Simulation summary

With r2SCAN, we obtain for hexagonal YNi4B (space group P6/mmm) a nearest neighbours (Ni–B) of 2.02 Å, a nearest neighbours (Ni–Ni) of 2.46 Å, a nearest neighbours (Y–B) of 2.86 Å and a nearest neighbours (Y–Ni) of 2.86 Å.

With r2SCAN+rVV10, we obtain for MoF6 (space group Pnma) a nearest neighbours (Mo–F) of 1.83 Å.

Calculations on orthorhombic Pd8Au2Se (space group Imm2) with r2SCAN yield a nearest neighbours (Pd–Se) of 2.39 Å, a nearest neighbours (Pd–Pd) of 2.74 Å and a nearest neighbours (Pd–Au) of 2.80 Å.

Calculations on Co7Ni2 (space group P-31m) with r2SCAN yield a nearest neighbours (Co–Co) of 2.46 Å and a nearest neighbours (Co–Ni) of 2.47 Å.

With r2SCAN, we obtain for rhombohedral CsCuBe2F8 (space group R-3) a nearest neighbours (Be–F) of 1.49 Å, a nearest neighbours (Cu–F) of 1.89 Å and a nearest neighbours (Cs–F) of 3.01 Å.

Calculations on hexagonal Y6RuBi2 (space group P-62m) with r2SCAN+rVV10 yield a nearest neighbours (Y–Ru) of 2.87 Å and a nearest neighbours (Y–Bi) of 3.26 Å.

Calculations on cubic Co7Pt (space group Fm-3m) with r2SCAN yield a nearest neighbours (Co–Co) of 2.54 Å and a nearest neighbours (Co–Pt) of 2.54 Å.

Calculations on La2Co2Ge2N (space group C2/m) with r2SCAN yield a nearest neighbours (Co–N) of 1.82 Å, a nearest neighbours (Co–Ge) of 2.38 Å and a nearest neighbours (La–N) of 2.65 Å.

Calculations on orthorhombic Ti3RhIr2 (space group Cmmm) with r2SCAN yield a nearest neighbours (Ti–Ir) of 2.69 Å and a nearest neighbours (Ti–Rh) of 2.69 Å.

Calculations on triclinic C14H15N3O3 (space group P-1) with r2SCAN+rVV10 yield a nearest neighbours (H–O) of 0.97 Å, a nearest neighbours (H–N) of 1.03 Å, a nearest neighbours (C–H) of 1.08 Å, a nearest neighbours (C–O) of 1.24 Å, a nearest neighbours (C–N) of 1.30 Å and a nearest neighbours (C–C) of 1.38 Å.

With r2SCAN, we obtain for tetragonal Sr2Pt4In3Ge (space group P-4m2) a nearest neighbours (Pt–Ge) of 2.62 Å, a nearest neighbours (Pt–In) of 2.62 Å and a nearest neighbours (Sr–Pt) of 3.42 Å.

Calculations on triclinic C16H13BrN2O2 (space group P-1) with r2SCAN+rVV10 yield a nearest neighbours (C–H) of 1.08 Å, a nearest neighbours (C–O) of 1.21 Å, a nearest neighbours (C–N) of 1.32 Å, a nearest neighbours (C–C) of 1.39 Å and a nearest neighbours (C–Br) of 1.90 Å.

Calculations on monoclinic LaZnInSe3 (space group P2_1/m) with r2SCAN+rVV10 yield a nearest neighbours (Zn–Se) of 2.41 Å, a nearest neighbours (La–Se) of 3.01 Å and a nearest neighbours (In–Se) of 3.04 Å.

Calculations on triclinic RaCr2(P2O7)2 (space group P-1) with r2SCAN+U yield a nearest neighbours (P–O) of 1.49 Å, a nearest neighbours (Cr–O) of 1.94 Å and a nearest neighbours (Ra–O) of 2.81 Å.

Calculations on orthorhombic SrPd3Sn (space group Imma) with r2SCAN yield a nearest neighbours (Pd–Sn) of 2.63 Å and a nearest neighbours (Sr–Pd) of 3.28 Å.

With r2SCAN+rVV10, we obtain for hexagonal Ba2Au2BiSb (space group P-6m2) a nearest neighbours (Au–Bi) of 2.80 Å, a nearest neighbours (Au–Sb) of 2.80 Å and a nearest neighbours (Ba–Au) of 3.61 Å.

With r2SCAN, we obtain for Ti2NbSnN (space group Cmcm) a nearest neighbours (Ti–N) of 2.07 Å, a nearest neighbours (Nb–N) of 2.19 Å and a nearest neighbours (Ti–Sn) of 2.82 Å.

Calculations on tetragonal RaHCl (space group P4/nmm) with r2SCAN+rVV10 yield a nearest neighbours (Ra–H) of 2.73 Å and a nearest neighbours (Ra–Cl) of 3.28 Å.

Calculations on NaYbCu2F8 (space group I422) with r2SCAN+U yield a nearest neighbours (Cu–F) of 1.90 Å, a nearest neighbours (Yb–F) of 2.24 Å and a nearest neighbours (Na–F) of 2.37 Å.

With r2SCAN, we obtain for tetragonal Nb2Ru3Al (space group P4/mmm) a nearest neighbours (Ru–Al) of 2.65 Å and a nearest neighbours (Nb–Ru) of 2.68 Å.

Calculations on orthorhombic Mg2ZnGa5 (space group Pbam) with r2SCAN yield a nearest neighbours (Zn–Ga) of 2.84 Å and a nearest neighbours (Mg–Ga) of 2.87 Å.

Calculations on PuPdPt2 (space group P4/mmm) with r2SCAN yield a nearest neighbours (Pt–Pt) of 2.92 Å and a nearest neighbours (Pu–Pd) of 2.92 Å.

Calculations on orthorhombic DyCd3 (space group Cmcm) with r2SCAN yield a nearest neighbours (Cd–Cd) of 2.99 Å and a nearest neighbours (Dy–Cd) of 3.17 Å.

With r2SCAN+U, we obtain for triclinic Sr4Ca4Co5Fe3O24 (space group P1) a nearest neighbours (Co–O) of 1.77 Å, a nearest neighbours (Fe–O) of 1.85 Å, a nearest neighbours (Ca–O) of 2.33 Å and a nearest neighbours (Sr–O) of 2.47 Å.

Calculations on orthorhombic Am3O4Br (space group Cmcm) with r2SCAN yield a nearest neighbours (Am–O) of 2.23 Å and a nearest neighbours (Am–Br) of 3.20 Å.

Calculations on rhombohedral Y3Ir2 (space group R-3) with r2SCAN yield a nearest neighbours (Y–Ir) of 2.81 Å.

With r2SCAN, we obtain for Mn2Au3Al (space group Cmmm) a nearest neighbours (Au–Al) of 2.71 Å and a nearest neighbours (Mn–Au) of 2.76 Å.

With r2SCAN, we obtain for monoclinic Fe2PS3 (space group Pm) a nearest neighbours (P–S) of 2.16 Å, a nearest neighbours (Fe–P) of 2.21 Å and a nearest neighbours (Fe–S) of 2.23 Å.

With r2SCAN, we obtain for orthorhombic NpIr5P2 (space group Immm) a nearest neighbours (Ir–P) of 2.23 Å and a nearest neighbours (Np–P) of 3.05 Å.

With r2SCAN, we obtain for orthorhombic CaY2AgAu2Al3 (space group Amm2) a nearest neighbours (Ag–Al) of 2.71 Å, a nearest neighbours (Au–Al) of 2.78 Å, a nearest neighbours (Ca–Ag) of 3.00 Å and a nearest neighbours (Y–Au) of 3.01 Å.

Calculations on rhombohedral Na4Ce3PaTe8 (space group R-3m) with r2SCAN+rVV10 yield a nearest neighbours (Pa–Te) of 3.16 Å, a nearest neighbours (Ce–Te) of 3.20 Å and a nearest neighbours (Na–Te) of 3.23 Å.

With r2SCAN, we obtain for cubic Ti6InSn (space group Pm-3) a nearest neighbours (Ti–Ti) of 2.64 Å, a nearest neighbours (Ti–In) of 2.95 Å and a nearest neighbours (Ti–Sn) of 2.95 Å.